DFT results

Calculations on PbCdSe$_2$ [P-4m2, #115] with DFT (r2SCAN) yield a formation energy of -0.56 eV atom⁻¹.